We ran DD-RSH-CAM on Li2ZnSiS4 in I-4 and found that its calculated lowest direct bandgap is 5.132 eV.